Computed values

At the r²SCAN ΔSCF level, a Ga atom (neighbours O at 1.84, 1.86, 1.90 and 1.93 Å; nearest metal Ga at 2.84 Å; 2.55 Å from the defect) at an O vacancy (charge +2; the missing O was bonded to 3 Ga; nearest metals Ga at 2.3 Å, Ga at 2.3 Å, Ga at 2.5 Å, Ga at 3.1 Å and Ga at 3.1 Å) in amorphous Ga$_{2}$O$_{3}$ (remark: not checked against measurements; a learned potential made the glass; without the cell's charged background, about 0.2 eV higher per unit of positive charge) shows a core-level Ga 2p binding-energy shift (relative to its element's mean in the defect-free film) of 0.67 eV.
According to HSE06 ΔSCF on r²SCAN+rVV10 geometries, a surface O atom (bonded to Si, and to W of the adsorbate; 0.3 Å below the adsorbate-free surface's top heavy atom) beside the adsorbed product of the step O-WCl4* + H2S → O-WCl3(SH)* + HCl (earlier: WCl5 binds at O-H and loses Cl as HCl) on α-cristobalite SiO2(101) with 4.9 single silanols per nm² (coverage 0.61 per nm²) (remark: its lab check passed, but had no case like this; the product may have lower forms) has a core-level O 1s binding energy (from the vacuum level of the adsorbate-free surface, calibrated to one measured line) of 538.40 eV and a core-level O 1s binding-energy shift (relative to the substrate's own line) of 0.45 eV.
According to LAK on r²SCAN geometries, an O atom (neighbours In at 2.06 Å (which has 6 O), In at 2.11 Å (6 O), In at 2.13 Å (6 O); 3.42 Å from the defect) at an O vacancy with one H 2.3 Å away (charge -1; as H on metal; the missing O was bonded to 3 In; the metals nearest to the vacant site are In at 1.3 Å, In at 2.0 Å, In at 2.5 Å, In at 3.7 Å and In at 3.8 Å) in amorphous In-Ga-O with In:Ga = 3:1 (remark: such values missed their lab check; a learned potential made the glass; the structure isn't a minimum in HSE06; it may ionize in a larger cell; metals trap two of the electrons, and in HSE06 such forms are almost never as stable as charge +1) has a quadrupole coupling C_Q of ¹⁷O of -3.02 MHz and a field-gradient asymmetry η of 0.41.
According to ωB97M-V with measured sublimation enthalpies and rev-vdW-DF2's formation energy of the solid, the overall reaction 2 RuH$_{2}$(PF$_{3}$)$_{4}$(g) + 3 SiCl$_{4}$(g) + 4 H$_{2}$(g) ⟶ Ru$_{2}$Si$_{3}$(s) + 8 PF$_{3}$(g) + 12 HCl(g) (remark: this method missed its lab check) has a reaction enthalpy at 298 K of 9.97 eV.
At the PBE0-D3(BJ)//ωB97X-D3(BJ) level, the electron-attachment-induced cleavage of vapor-phase AsH$_{2}$(NiPr$_{2}$) into neutral AsH(NiPr$_{2}$) and the atomic hydrogen anion (remark: not checked against measurements) shows a thermochemical threshold energy at 0 K of 2.06 eV.
According to r²SCAN on HSE06 geometries, a substitutional La impurity at the Hf site paired with a substitutional Nb impurity at the Hf site in monoclinic HfO$_{2}$ in P2$_{1}$/c, monoclinic (charge +2, spin 1, about C1 symmetry, nucleus: O with 3 Hf at 2.13 to 2.29 Å and 1 O at 2.36 Å, with the most spin) (remark: in a test radical the isotropic part was over 25% off the all-electron value) has an isotropic ¹⁷O hyperfine coupling a of -40.8 MHz and an axial ¹⁷O hyperfine coupling b (A∥ = a + 2b) of -51.5 MHz.
According to r²SCAN with a full core hole, an O atom (neighbours Ga at 1.83 Å (which has 5 O), Ga at 1.89 Å (5 O), In at 2.13 Å (5 O)) in amorphous InGaZnO$_{4}$ generated with a cooling rate of 270 K/ps (defect-free, quenched sample 5, rearranged to a lower-energy structure, broadened by 1 eV, energy axis aligned to the experimental ZnO peak) (remark: not checked against measurements; a learned potential made the glass) has a peak cross-section of the O K-edge absorption (1st of 2 peaks) of 1.06 Mb and a peak cross-section of the O K-edge absorption (2nd of 2 peaks) of 0.75 Mb.
At the hybrid DFT (HSE06) level, a regular Si-N bond near the interface of Si3N4 on Si(001) (1.7 Å into the amorphous Si3N4 from interface 2, total charge 0, reaction: among the atoms of Si-N + H2, a step that breaks H-H and forms Si-H and N-H) (remark: one path at one site in one model; not checked against measurements) shows a reaction energy (final less initial state) of 1.26 eV.
At the G0W0@ωB97X-D3(BJ)//ωB97X-D3(BJ) level, gaseous TaCl4(OPh) (name: tetrachloro(phenoxo)tantalum) (remark: not checked against measurements) shows a binding energy of occupied level 25 (counted from the highest, with levels of like energy grouped) of 24.8 eV, a binding energy of occupied level 26 (counted from the highest, with levels of like energy grouped) of 25.3 eV, a binding energy of occupied level 27 (counted from the highest, with levels of like energy grouped) of 26.7 eV and a binding energy of occupied level 28 (counted from the highest, with levels of like energy grouped) of 31.9 eV.
At the r²SCAN + Kubo-Greenwood on PBEsol geometries level, randomly placed Zn atoms on Ta sites in Ta in Im-3m (6.0 per 100 lattice sites, atoms at rest, averaged over directions) shows a residual resistivity of 30.7 μΩ cm and a residual resistivity per defect concentration of 5.1 μΩ cm per % of sites.
According to r²SCAN+rVV10, a bilayer of GaSe-type Ga2SSe (S-Ga-Ga-Se from the bottom) on HfS2 with its upper layer shifted 7/12 of the cell's long diagonal from AbC CaaC stacking (stacking letters from the bottom up, uppercase anions and lowercase cations, common strained lattice, AbC AbbA at a shift of 1/3) (remark: not checked against measurements) has an energy relative to AbC AbbA stacking of 15.80 meV per unit cell, an interlayer spacing between the facing atomic planes of 3.209 Å and an electrostatic potential step (vacuum above minus below) of 228.8 mV.
At the DFT (r2SCAN) level, diffusion of the interstitial N along the coincidence interface of NiAl(110) with Si-terminated 3C-SiC(111) (periodic interface cell with 10:14 surface cells, 10.9° between the lattices, SiC strain 1.4% × -0.6%) (remark: this method missed its lab check; an idealized interface) shows a migration barrier (along [001]) of 2.66 eV, a migration barrier (along [1-10]) of 2.64 eV, a migration barrier in the easiest direction minus the bulk's of 2.10 eV and a migration barrier in the easiest direction minus the bulk's, plus the segregation energy of -0.83 eV.
According to RPBE//rev-vdW-DF2, IrF$_{6}$ adsorbed on Ir(211) with a precoverage of 7.3 NH nm⁻² (1.09 nm² of surface per periodic cell) (remark: the same calculation in rev-vdW-DF2 missed its lab check on clean surfaces; includes a transfer of charge that depends on the cell, and is probably overstated) has an adsorption energy (negative if bound) of -2.12 eV.
According to HSE06 on r²SCAN geometries, an O atom (bonded to 2 In and 1 Zn; 3.98 Å from the defect) at an O vacancy with one H 2.2 Å away (charge -1; as H on metal; the missing O was bonded to 2 In and 1 Zn; the metals nearest to the vacant site are Zn at 1.7 Å, In at 1.7 Å, In at 1.9 Å, Zn at 3.1 Å and Zn at 3.5 Å) in amorphous In-Zn-O with In:Zn = 1:1 (remark: such values missed their lab check; a learned potential made the glass; it may ionize in a larger cell; metals trap two of the electrons, and in HSE06 such forms are almost never as stable as charge +1) has a quadrupole coupling C_Q of ¹⁷O of 5.31 MHz.
At the hybrid DFT (HSE06) level, a near-interfacial In DB backed by one O and two As in the HfO$_{2}$/InAs(001) heterostructure (In-terminated substrate) (0.2 Å into the InAs from interface 1, the upper cation-terminated (001) face of InAs against HfO2, Fermi level at the VBM of InAs, against H2 molecules) (remark: one site in one model; not checked against measurements) shows a formation energy from the H-passivated site (charge +1) of -0.69 eV, a formation energy from the H-passivated site (charge 0) of 0.31 eV and a formation energy from the H-passivated site (charge -1) of 1.30 eV.
At the HSE06 on r²SCAN geometries level, an O atom (bonded to 2 In, 1 Ga and 1 Zn; 2.71 Å from the defect) at an O vacancy with one H 2.3 Å away (charge -1; as H on metal; the missing O was bonded to 3 In and 1 Ga; the metals nearest to the vacant site are Ga at 1.8 Å, In at 2.1 Å, In at 2.3 Å, In at 2.7 Å and Zn at 3.0 Å) in amorphous phase of In-Ga-Zn-O with 3:1:2 cation stoichiometry (remark: such values missed their lab check; a learned potential made the glass; the structure isn't a minimum in HSE06; it may ionize in a larger cell; metals trap two of the electrons, and in HSE06 such forms are almost never as stable as charge +1; the sign means little, as η is near 1) shows a quadrupole coupling C_Q of ¹⁷O of 4.05 MHz.